{"formula": "reaction MoCp(CO)2(NO)* + O* → Mo(CO)2(NO)* + cyclo[CH(O)CHCHCHCH]* on Mo(321) precovered with 10.8 O per nm²", "case": "A = 1.67 nm²", "xc": "r²SCAN+rVV10//rev-vdW-DF2", "remark": "the same calculation in rev-vdW-DF2 missed its lab check on clean surfaces' barriers; the surface itself rearranges; the layer rearranges into a higher form than its reference, and a lower one may exist; only an estimate, as no saddle converged; the clean surface's cell may differ in width; the clean surface's value is doubtful", "energy of the transition state less that on the clean surface, both relative to the gas [eV]": 3.39}
{"formula": "HfO2", "sg": "Pca21", "case": "C on O's site next to Ta on Hf's site, in its lowest form at each charge", "xc": "r²SCAN", "remark": "not checked against measurements", "relaxation volume (charge -1, Fermi level at the valence band top) [Å³]": 3.3, "relaxation volume (charge -1, Fermi level at the conduction band bottom) [Å³]": 1.5, "slope of the formation energy with tensile biaxial strain in the (001) plane (charge -1, Fermi level at the valence band top) [meV/%]": -40, "slope of the formation energy with tensile strain under uniaxial stress along [100] (charge -1, Fermi level at the valence band top) [meV/%]": -1}
{"formula": "interstitial O near the interface of SiO2 on Si0.75Ge0.25(001) strained to Si", "case": "2.4 Å into the amorphous SiO2 from interface 1, bonded to 2 Si at charge 0, bonded to 2 Si at charge -2, Fermi level at the VBM of Si0.75Ge0.25, against O2 molecules", "xc": "HISS", "remark": "one site in one model; the defect moves or rebonds away from this site; not checked against measurements", "formation energy (charge 0) [eV]": 1.25}
{"formula": "amorphous In-Ga oxide (In:Ga = 2:1)", "case": "In atom (bonded to 5 O; 2.54 Å from the defect) at interstitial H (charge -1; as a hydroxyl; nearest metals In at 2.5 Å, In at 2.6 Å, In at 2.7 Å, Ga at 2.8 Å and Ga at 3.1 Å)", "xc": "LAK on r²SCAN geometries", "remark": "such values missed their lab check, which had only other elements; a learned potential made the glass; metals trap two of the electrons, and in HSE06 such forms are almost never as stable as charge +1; includes a lasting rearrangement of the glass", "quadrupole coupling C_Q of ¹¹⁵In [MHz]": -253}
{"formula": "one Cl atom on free-standing monolayer 1H-WS2 with one S vacancy in the upper face", "case": "where it lands from above", "xc": "r²SCAN+rVV10", "harmonic wavenumber of the guest with the sheet held still (highest mode) [cm-1]": 275, "harmonic wavenumber of the guest with the sheet held still (2nd highest mode) [cm-1]": 261, "harmonic wavenumber of the guest with the sheet held still (3rd highest mode) [cm-1]": 194}
{"formula": "4H-SiC", "case": "vanadium substitutional on Si next to a Cl substitutional on C, 4H polytype, charge +1, spin 3/2, on the quasi-cubic site of C and the quasi-cubic site of Si, about Cs symmetry, nucleus: C with 4 Si at 1.86 to 1.89 Å, 6.65 Å from the atom with the most spin, mean of 2 alike", "xc": "r²SCAN on HSE06 geometries", "remark": "in a test radical the isotropic part was over 25% off the all-electron value", "isotropic ¹³C hyperfine coupling a [MHz]": 12.1, "axial ¹³C hyperfine coupling b (A∥ = a + 2b) [MHz]": 0.42}
{"formula": "gaseous CH3Cl", "case": "name: chloromethane", "xc": "binary-encounter-Bethe (BEB) theory on G0W0 levels//ωB97X-D3(BJ)", "remark": "not checked against measurements", "total electron-impact ionization cross section at 12 eV [Å²]": 0.122, "total electron-impact ionization cross section at 15 eV [Å²]": 0.806, "total electron-impact ionization cross section at 20 eV [Å²]": 2.35, "total electron-impact ionization cross section at 30 eV [Å²]": 4.57, "total electron-impact ionization cross section at 50 eV [Å²]": 6.34, "total electron-impact ionization cross section at 70 eV [Å²]": 6.65}
{"formula": "(100)-oriented BeSe surface", "sg": "F-43m", "case": "relaxed 1×1 slab with Se and Be terminations, thickness 18.1 Å, interlayer spacing at the cut 1.29 Å, Se-terminated side, Be at a depth of 1.24 Å from the outermost atom", "xc": "r²SCAN", "remark": "may depend on the slab's thickness", "outward displacement from the bulk site [Å]": 0.02, "lateral displacement from the bulk site [Å]": 0.00, "Bader charge [e]": 1.61, "shortest Be-Se distance [Å]": 2.209, "atomic magnetic moment [μB]": 0.00}
{"formula": "a single Nb adatom on Mg(0001)", "xc": "r²SCAN+rVV10", "distance to the nearest Mg atom (at its lowest site) [Å]": 2.80, "height above the clean surface's outermost atom (at its lowest site) [Å]": 1.95, "magnitude of its Hirshfeld spin moment (at its lowest site) [μB]": 3.78}
{"formula": "TiN(001)–amorphous HfO2–TiN(001) junction", "case": "O atom (bonded to 3 Hf at 1.97 to 2.28 Å; 2.5 Å from the defect's centre; 4.2 Å into the amorphous HfO2 from the electrode's outer plane) at an O vacancy (2.2 Å into the amorphous HfO2 from the electrode's outer plane) in a stack", "xc": "r²SCAN ΔSCF", "remark": "atoms' shifts narrowly missed their lab check; one small model of the interface; the stack has a lower, rebuilt form; includes a wider rearrangement of the stack; atoms move off their sites; the oxide's binding energies are probably too high", "core-level O 1s binding energy (from the Fermi level, calibrated to one measured line) [eV]": 531.83}
{"formula": "glassy Ga2O3", "case": "Ga atom (with a share of the trapped electrons; neighbours O at 1.89, 1.89 and 2.01 Å; nearest metal Ga at 2.53 Å; 1.37 Å from the defect) at an O vacancy (charge 0; the missing O was bonded to 3 Ga; nearest metals Ga at 1.4 Å, Ga at 1.5 Å, Ga at 2.3 Å, Ga at 3.3 Å and Ga at 3.3 Å)", "xc": "r²SCAN ΔSCF", "remark": "not checked against measurements; a learned potential made the glass", "core-level Ga 2p binding-energy shift (relative to its element's mean in the defect-free film) [eV]": -0.17}
{"formula": "reaction Ti(N(CH3)2)3(Cp)* + H* → Ti(N(CH3)2)3* + CpH* on Si-terminated TiSi(210) (axes b < c < a)", "xc": "harmonic transition-state theory on rev-vdW-DF2", "remark": "this method missed its lab check on barriers; the path may rise further; a lower path, on which other bonds change too, may exist; an H atom lies under the surface at this top, so a lower path may exist; only an estimate, as no saddle converged", "log10 of the forward rate constant in s⁻¹ (200 °C, per site at unit coverages)": 4.7, "log10 of the forward rate constant in s⁻¹ (300 °C, per site at unit coverages)": 6.4, "log10 of the forward rate constant in s⁻¹ (400 °C, per site at unit coverages)": 7.6, "log10 of the backward rate constant in s⁻¹ (300 °C, per site at unit coverages)": 0.3}
{"formula": "α-cristobalite SiO2(101) with 4.9 single silanols per nm²", "case": "reaction O-V(NMe2)3* + H2O + H2O → O-V(NMe2)2(OH)* + HNMe2 + H2O (co-reactant's ligand exchange; following O-H* + V(NMe2)4 → O-V(NMe2)3* + HNMe2; the grafted V is bonded to one O of the surface), 1.63 nm² cell", "xc": "transition-state theory on ωB97M-V//r²SCAN+rVV10 with a CCSD(T) cluster correction", "remark": "r2SCAN+rVV10 missed its lab check on barriers; the products lie above the transition state; the reference surface isn't in its lowest form; the reference surface relaxed to a lower form", "log10 of the rate constant of crossing the barrier in s⁻¹ (from the adsorbed state, 100 °C)": 5.5, "log10 of the rate constant of crossing the barrier in s⁻¹ (from the adsorbed state, 200 °C)": 6.3, "log10 of the rate constant of crossing the barrier in s⁻¹ (from the adsorbed state, 300 °C)": 6.9, "log10 of the rate constant of crossing the barrier in s⁻¹ (from the adsorbed state, 400 °C)": 7.2}
{"formula": "hexagonal La2O3", "sg": "P-3m1", "case": "Si_La–Ge_La pair, lowest-energy structure taken separately for each charge", "xc": "HSE06", "remark": "not checked against measurements", "lowest principal value of the elastic dipole (positive if it expands the crystal) (charge 0) [eV]": -18.0, "middle principal value of the elastic dipole (positive if it expands the crystal) (charge 0) [eV]": -12.4, "highest principal value of the elastic dipole (positive if it expands the crystal) (charge 0) [eV]": 2.8}
{"formula": "m-ZrO2", "case": "Rh_Zr", "xc": "r²SCAN", "Bader charge of the Rh atom (defect charge -5) [e]": -0.10}
{"formula": "NiSi deposited by thermal ALD on Ni/Si-terminated NiSi(010) (axes b < a < c), Ni(PF3)4 then SiHCl3 then H2", "case": "doses: 10 Pa for 2 s then 100 Pa for 10 s then 100 Pa for 10 s, with 5 s purges", "xc": "a mean-field microkinetic model on rev-vdW-DF2 (worse than guessing on published processes)", "remark": "this model missed its lab check; some by-products' volatility is assumed; saturation is unsure, as dense layers rebuild the surface; no growth of NiSi; that may be false, as this functional puts deposition too far uphill", "net Ni growth per cycle (400 °C) [atoms/nm²]": 0.00, "net Si growth per cycle (400 °C) [atoms/nm²]": 0.00}
{"formula": "amorphous gallium zinc oxide with an atomic Ga:Zn ratio of 1:5", "case": "Zn atom (bonded to 4 O; 2.46 Å from the defect) at interstitial H (charge +1; as a hydroxyl; nearest metals Zn at 2.3 Å, Zn at 2.3 Å, Zn at 2.5 Å, Zn at 2.6 Å and Zn at 2.6 Å)", "xc": "HSE06 on r²SCAN geometries", "remark": "such values missed their lab check; a learned potential made the glass; the sign means little, as η is near 1", "quadrupole coupling C_Q of ⁶⁷Zn [MHz]": -21.7}
{"formula": "amorphous In-Ga-Zn oxide (In:Ga:Zn = 1:3:6)", "case": "12 O atoms (those within 4 Å of the defect) at an O vacancy (charge +2; the missing O was bonded to 1 Ga and 2 Zn; nearest metals Zn at 2.3 Å, Zn at 2.4 Å, Zn at 2.9 Å, Ga at 3.0 Å and Ga at 3.1 Å)", "xc": "r²SCAN", "remark": "not checked against measurements; a learned potential made the glass; includes a lasting rearrangement of the glass; without the cell's charged background, about 0.2 eV higher per unit of positive charge", "mean initial-state O 1s binding-energy shift (relative to the same atoms without the defect) [eV]": 0.21}
{"formula": "Ti3SiC2", "sg": "P63/mmc", "case": "H_i, H at its most stable position, relative to H2 gas", "xc": "r²SCAN+rVV10 on rescaled r²SCAN geometries", "remark": "not checked against measurements", "solution energy (without zero-point energy) [eV]": 0.36, "solution energy (with zero-point energy from r2SCAN) [eV]": 0.35}
{"formula": "the reaction O2* → 2 O* on Rh(111) precovered with 1.9 (MeCp) per nm²", "case": "1.57 nm² cell", "xc": "harmonic transition-state theory on optB88-vdW//rev-vdW-DF2", "remark": "the same calculation in rev-vdW-DF2 missed its lab check on clean surfaces' barriers", "log10 of the forward rate constant in s⁻¹ (200 °C)": 12.6, "log10 of the forward rate constant in s⁻¹ (300 °C)": 12.7, "log10 of the forward rate constant in s⁻¹ (400 °C)": 12.7, "log10 of the backward rate constant in s⁻¹ (300 °C, per site at unit coverages)": -8.8}
{"formula": "HfZrO4", "sg": "P-1", "case": "Pd_i, ordered alloy", "xc": "DD-RSH-CAM", "remark": "a lower state may be missing; the carriers may be the host's own; a charge may not be stable; a further charge may be stable; this method missed its lab check", "highest stable charge [e]": 4}
{"formula": "gas-phase WF6 + GeH4 ligand-exchange product complex before dissociation into WHF5 and GeH3F", "case": "S = 0", "xc": "r²SCAN-D4//ωB97X-D3(BJ)", "remark": "not checked against measurements", "enthalpy at 298 K relative to the separated reactants [kJ/mol]": 89.6}
{"formula": "(CH3)3CNH2 on the hfac-covered Ru(0001) surface (1.3 hfac nm⁻²)", "case": "1.59 nm² cell, hfac: hexafluoroacetylacetonate", "xc": "optB88-vdW//rev-vdW-DF2", "remark": "the same calculation in rev-vdW-DF2 missed its lab check on clean surfaces; the clean surface's cell may differ in width", "change in adsorption energy from the clean surface (positive if weaker) [eV]": -0.68}
{"formula": "Co(N,N'-dimethylacetamidinato)* → Co* + N,N'-dimethylacetamidinate* on the CoSi2 (110) surface with an Co/Si termination", "case": "Me-amd: N,N'-dimethylacetamidinate", "xc": "harmonic transition-state theory on RPBE//rev-vdW-DF2", "log10 of the forward rate constant in s⁻¹ (200 °C)": 6.6, "log10 of the forward rate constant in s⁻¹ (300 °C)": 7.7, "log10 of the forward rate constant in s⁻¹ (400 °C)": 8.4, "log10 of the backward rate constant in s⁻¹ (300 °C, per site at unit coverages)": 2.9}